| Compound | Symmetry | System | Functional | Remark | Result |
|---|---|---|---|---|---|
| wurtzite aluminium nitride | P63mc | complex of Li replacing Al and Be replacing Al, ground-state configuration in each charge state | HSE06 | not checked against measurements | relaxation volume for q = -1, EF at the VBM -0.1 Å^3; relaxation volume (charge state -1, electron reservoir at the CBM) -7.1 Å^3; dΔE_f/dε for (001) in-plane biaxial strain (positive in tension), q = -1, εF = 0 at the VBM -138 meV/%; rate of change of the formation energy with uniaxial-stress tensile strain along [100], q = -1, Fermi energy at the valence band edge, lowest value over orientations -63 meV/%; max. dE_f/dε over orientations (uniaxial stress ∥ [100], tensile ε > 0, q = -1, EF = E_VBM) -41 meV/% |
| 3C-carborundum | - | Au replacing Si, ground-state configuration in each charge state | DD-r²SCAN | the spin is unsure; not checked against measurements | relaxation volume for q = -1, EF at the VBM 9.4 Å^3; relaxation volume (charge state -1, electron reservoir at the CBM) 9.7 Å^3; dΔE_f/dε for (001) in-plane biaxial strain (positive in tension), q = -1, εF = 0 at the VBM -186 meV/%; rate of change of the formation energy with uniaxial-stress tensile strain along [110], q = -1, Fermi energy at the valence band edge, lowest value over orientations -124 meV/%; max. dE_f/dε over orientations (uniaxial stress ∥ [110], tensile ε > 0, q = -1, EF = E_VBM) -73 meV/% |
| monoclinic hafnium(IV) oxide | - | complex of Ti replacing Hf and Ca replacing Hf, ground-state configuration in each charge state | DD-r²SCAN | not checked against measurements | relaxation volume for q = -2, EF at the VBM 6.8 Å^3; relaxation volume (charge state -2, electron reservoir at the CBM) 4.3 Å^3; dΔE_f/dε for (001) in-plane biaxial strain (positive in tension), q = -2, εF = 0 at the VBM -83 meV/%; strain derivative of the defect formation energy under uniaxial tension along [100], charge state -2, Fermi level at the VBM -117 meV/% |
| Al8Mo3 | C2/m | complex of a missing Mo atom and an O interstitial defect, Mo vacancy at Wyckoff 2a, monoclinic cell with β = 101° | r²SCAN | - | relaxation volume in a 220-site supercell 1.1 Å^3; separation between the defect atom and its nearest Al neighbour 1.86 Å; separation between the O defect and the vacancy center 1.53 Å |
| carbon (C) | Fd-3m | complex of the vacancy and a Sb substitutional, in the lowest-energy configuration along its migration path | HSE06 | depends on the cell's size; the same calculation in r2SCAN missed its lab check | relaxation volume for q = -1, EF at the VBM 10.6 Å^3; relaxation volume (charge state -1, electron reservoir at the CBM) 9.8 Å^3 |
| zinc-blende gallium monoarsenide | F-43m | Rh replacing Ga, ground-state configuration in each charge state | r²SCAN | - | relaxation volume for q = -1, EF at the VBM -0.7 Å^3; relaxation volume (charge state -1, electron reservoir at the CBM) -18.4 Å^3; dΔE_f/dε for (001) in-plane biaxial strain (positive in tension), q = -1, εF = 0 at the VBM 3 meV/%; strain derivative of the defect formation energy under uniaxial tension along [110], charge state -1, Fermi level at the VBM 2 meV/% |
| calcium difluoride (CaF2) | Fm-3m | complex of a missing Ca atom and Li replacing Ca, in the lowest-energy configuration along its migration path | r²SCAN | the pair may not be bound; an unsure charge correction; not checked against measurements | relaxation volume for q = -3, EF at the VBM 22.3 Å^3; relaxation volume (charge state -3, electron reservoir at the CBM) -10.0 Å^3 |
| elemental silicon-I | - | complex of a Te substitutional and a Se substitutional, ground-state configuration in each charge state | DD-r²SCAN | - | relaxation volume for q = +1, EF at the VBM 17.7 Å^3; relaxation volume (charge state +1, electron reservoir at the CBM) 14.9 Å^3; dΔE_f/dε for (001) in-plane biaxial strain (positive in tension), q = +1, εF = 0 at the VBM -138 meV/%; rate of change of the formation energy with uniaxial-stress tensile strain along [110], q = +1, Fermi energy at the valence band edge, lowest value over orientations -91 meV/%; max. dE_f/dε over orientations (uniaxial stress ∥ [110], tensile ε > 0, q = +1, EF = E_VBM) -38 meV/% |
| α-gallium mononitride | - | complex of F replacing N and Cd replacing Ga, ground-state configuration in each charge state | HSE06 | not checked against measurements | relaxation volume for q = -1, EF at the VBM 12.2 Å^3; relaxation volume (charge state -1, electron reservoir at the CBM) 6.1 Å^3; dΔE_f/dε for (001) in-plane biaxial strain (positive in tension), q = -1, εF = 0 at the VBM -105 meV/%; rate of change of the formation energy with uniaxial-stress tensile strain along [100], q = -1, Fermi energy at the valence band edge, lowest value over orientations -49 meV/%; max. dE_f/dε over orientations (uniaxial stress ∥ [100], tensile ε > 0, q = -1, EF = E_VBM) -12 meV/% |
| alpha-aluminum(III) oxide | - | complex of Zr replacing Al and La replacing Al, ground-state configuration in each charge state | DD-r²SCAN | not checked against measurements | relaxation volume for q = +1, EF at the VBM 28.8 Å^3; relaxation volume (charge state +1, electron reservoir at the CBM) 36.8 Å^3; dΔE_f/dε for (001) in-plane biaxial strain (positive in tension), q = +1, εF = 0 at the VBM -896 meV/%; strain derivative of the defect formation energy under uniaxial tension along [100], charge state +1, Fermi level at the VBM -316 meV/% |
| monoclinic zirconium(IV) oxide | - | complex of Ge replacing Zr and C replacing O, ground-state configuration in each charge state | r²SCAN | not checked against measurements | relaxation volume for q = +2, EF at the VBM 6.3 Å^3; relaxation volume (charge state +2, electron reservoir at the CBM) 6.6 Å^3; dΔE_f/dε for (001) in-plane biaxial strain (positive in tension), q = +2, εF = 0 at the VBM 35 meV/%; strain derivative of the defect formation energy under uniaxial tension along [100], charge state +2, Fermi level at the VBM 81 meV/% |
| germanium-I | - | Ir substitutional, ground-state configuration in each charge state | r²SCAN | the spin is unsure | relaxation volume for q = -1, EF at the VBM -2.4 Å^3; relaxation volume (charge state -1, electron reservoir at the CBM) -9.8 Å^3; biaxial strain coefficient of the defect formation energy ((001) plane, tensile positive), lowest value over all orientations, charge state -1, Fermi energy at the valence-band edge -52 meV/%; (dE_f/dε_∥)_max over orientations, (001) biaxial strain, tension positive, q = -1, EF = E_VBM 47 meV/%; rate of change of the formation energy with uniaxial-stress tensile strain along [110], q = -1, Fermi energy at the valence band edge, lowest value over orientations -98 meV/%; max. dE_f/dε over orientations (uniaxial stress ∥ [110], tensile ε > 0, q = -1, EF = E_VBM) 47 meV/% |
| alpha-quartz silicon(IV) oxide | P3221 | complex of a Li interstitial defect and Ga replacing Si, ground-state configuration in each charge state | HSE06 | not checked against measurements | relaxation volume for q = +1, EF at the VBM 13.3 Å^3; relaxation volume (charge state +1, electron reservoir at the CBM) 30.1 Å^3 |
| cobalt monosilicide (CoSi) | P213 | one He atom captured by the Si monovacancy, 7 Co and 6 Si around the helium atom | r²SCAN | rough, from a coarse k-mesh | relaxation volume ΔV_rel 1.8 Å^3 |
| MgO | Fm-3m | N on O's site next to Ti on Mg's site, in its lowest form at each charge | r²SCAN | not checked against measurements | relaxation volume for q = -1, EF at the VBM 8.0 Å^3; relaxation volume (charge state -1, electron reservoir at the CBM) -1.8 Å^3 |
| rhodium aluminide (RhAl) | Pm-3m | diffusion of interstitial I, I adjacent to 3 Al and 6 Rh at the highest saddle of the three-dimensional diffusion path, with host Al shifted out of lattice positions | r²SCAN | rough, from a coarse k-mesh | relaxation volume ΔV_rel 43.4 Å^3 |